According to rev-vdW-DF2, the band of the Ga-Cl stretch of Cl bonded to Ga (one mode per cell) at the reacting site after the step HfCl4 → HfCl3* + Cl* on bare GaN(10-10) surface (cell covering 1.0 square nanometres) (remark: the product may have lower forms; less sure, as it couples to atoms that were held) has a harmonic wavenumber of 359 cm-1.
At the DFT-PBEsol level, the band of the symmetric Si-Cl stretch of Cl bonded to Si (mixed with the Ge-Si stretch of Si bonded to three Cl and Ge; one mode per cell) at the reacting site after the step SiCl2(g) + Cl* → SiCl3* (at a surface Ge atom next to Si) on Cl-covered Si(001)-2×1 (2.4 nm² cell) (remark: the product may have lower forms) shows a harmonic wavenumber of 498 cm-1.
According to DFT-PBEsol, the band of the antisymmetric C-H stretch of CH3 bonded to N (the higher in wavenumber of 2 such; 5 modes per cell) at the reacting site after the step O-H* + HfCp(NMe2)3 → O-Hf(NMe2)3* + CpH on α-cristobalite SiO2(101) with 4.9 single silanols per nm² (1.6 nm² cell) (remark: such values missed their lab check in r2SCAN+rVV10; the product may have lower forms) has a harmonic wavenumber (intensity-weighted mean) of 2999 cm-1.
At the rev-vdW-DF2 level, the band of the antisymmetric Al-O stretch of O bonded to two Al and Hf (mixed with the skeletal bend at Hf bonded to Cl and three O; 3 modes per cell) at the reacting site after the step O-H* + (O)2HfCl2* → (O)3HfCl* + HCl (earlier: HfCl4 binds at O-H and loses Cl as HCl, then the grafted group loses Cl as HCl to another O-H) on surface-hydroxylated α-Al$_2$O$_3$(0001) with bridge-bonded OH at an areal density of 15.3 nm⁻² (cell covering 1.4 square nanometres) (remark: such values missed their lab check in r2SCAN+rVV10; the product may have lower forms; less sure, as it couples to atoms that were held) shows a harmonic wavenumber (intensity-weighted mean) of 623 cm-1.
At the rev-vdW-DF2 level, the band of the C-C stretch of CH bonded to two C and Pt (mixed with the bend of CH bonded to two C and Pt; the 2nd highest in wavenumber of 4 such; one mode per cell) at the reacting site after the step Pt(MeCp)Me3 → C9H15Pt* + H* (Pt(MeCp)Me3 dissociates at a C-H bond of the ring's methyl) on Ru(0001), with a quarter layer of O in hcp hollows (2×2) (cell covering 1.0 square nanometres) (remark: such values missed their lab check in r2SCAN+rVV10; the product may have lower forms) shows a harmonic wavenumber of 1345 cm-1.
According to r²SCAN+rVV10, the band of the symmetric C-H stretch of CH3 bonded to C (one mode per cell) at the reacting site after the step O-H* + AlEt3 → O-AlEt2* + C2H6 on hydroxylated monoclinic HfO2(-111), with 2.3 terminal OH and 2.3 bridging OH per nm² (1.3 nm² cell) (remark: such values missed their lab check in r2SCAN+rVV10; the product may have lower forms) has a harmonic wavenumber of 2969 cm-1, an anharmonic wavenumber (Morse estimate) of 2836 cm-1 and a harmonic wavenumber with D in place of H of 2135 cm-1.
According to DFT-r2SCAN, a defect pair of substitutional Si and interstitial O in diamond-cubic germanium (Fd-3m) (at the measured lattice, charge 0, Cs symmetry, local vibrational mode: the 2nd highest of 4) has a harmonic wavenumber of 497 cm-1, a harmonic wavenumber (64-site cell, one k-point) of 492 cm-1, a harmonic wavenumber (³⁰Si in place of ²⁸Si at the defect's Si) of 489 cm-1 and a harmonic wavenumber (¹⁸O in place of ¹⁶O at the defect's O) of 489 cm-1.
According to DFT-PBEsol, the band of the N-H stretch of NH bonded to two Mo and N (one mode per cell) at the reacting site after the step N2H4 → NHNH2* + H* (N2H4 dissociates at a bond to H) on O-covered Mo(110) (2×1, 0.5 ML, threefold hollows) (cell covering 1.1 square nanometres) (remark: such values missed their lab check in r2SCAN+rVV10; the product may have lower forms) has a harmonic wavenumber of 3299 cm-1.
At the rev-vdW-DF2 level, the band of the C-H stretch of CH bonded to two C and Ta (one mode per cell) at the reacting site after the step RuCp2 → Ru(C5H5)* + C5H5* on clean (110) surface of tantalum (cell covering 1.2 square nanometres) (remark: such values missed their lab check in r2SCAN+rVV10; the product may have lower forms) shows a harmonic wavenumber of 3108 cm-1.
At the DFT-PBEsol level, the band of the antisymmetric Si-N stretch of NH2 bonded to two Si (one mode per cell) at the reacting site after the step N-H* + MoF6 → N-MoF5* + HF on β-Si$_3$N$_4$(0001) with surface densities of 6.0 nm⁻² for NH$_2$ and 6.0 nm⁻² for NH (cell covering 1.5 square nanometres) (remark: such values missed their lab check in r2SCAN+rVV10; other bonds also changed, which the equation doesn't show; the product may have lower forms; less sure, as it couples to atoms that were held) shows a harmonic wavenumber of 730 cm-1.
According to rev-vdW-DF2, the band of the Mo-Cl stretch of Cl bonded to Mo (mixed with the skeletal bend at Mo bonded to Cl and three O; one mode per cell) at the reacting site after the step O-H* + MoO2Cl2 → O-MoO2Cl* + HCl on bixbyite Y$_2$O$_3$(111) hydroxylated to 3.1 bridging OH groups per nm² (cell covering 1.9 square nanometres) (remark: such values missed their lab check in r2SCAN+rVV10; the product may have lower forms) has a harmonic wavenumber of 438 cm-1.
According to HSE06 at r²SCAN's lattice, a defect pair of an Al-for-Zn substitution and a Li-for-Zn substitution in wurtzite zinc oxide (P6$_3$mc) (charge 0, Cs symmetry, local vibrational mode: the 2nd highest of 10) (remark: its lab check passed, but had no case like this) has a harmonic wavenumber of 690 cm-1.
According to PBEsol at r²SCAN's lattice, a P self-interstitial in zincblende indium phosphide (F-43m) (charge +1, Cs symmetry, local vibrational mode: the 3rd highest of 7 found about its light atoms, mostly of atoms other than the defect's P) has a harmonic wavenumber (64-site cell, one k-point) of 360 cm-1.
According to DFT-r2SCAN, a defect pair of a P-for-Si substitution and interstitial H in 3C-silicon carbide (F-43m) (3C polytype, charge 0, C3v symmetry, local vibrational mode: the 4th highest of 4 found about its light atoms, mostly of atoms other than the defect's H and P, in a phonon gap) (remark: its lab check passed, but had no case like this; the defect has a further local mode, which wasn't calculated) has a harmonic wavenumber of 687 cm-1 and a harmonic wavenumber (¹³C in place of ¹²C at a C 1.90 Å from the defect's P) of 671 cm-1.
At the PBEsol at r²SCAN's lattice level, a defect pair of an O-for-As substitution and an O-for-As substitution in zincblende aluminum arsenide (F-43m) (charge +2, C2v symmetry, local vibrational mode: the highest of 10 found about its light atoms, shared by the defect's O and O) (remark: further local modes may be missing) shows a harmonic wavenumber (64-site cell, one k-point) of 497 cm-1.
According to rev-vdW-DF2, the band of the antisymmetric Mo-F stretch of F bonded to Mo and Rh (the higher in wavenumber of 2 such; one mode per cell) at the reacting site after the step MoF6 → MoF5* + F* on clean (111) surface of rhodium (cell covering 1.0 square nanometres) (remark: such values missed their lab check in r2SCAN+rVV10; the product may have lower forms) has a harmonic wavenumber of 496 cm-1.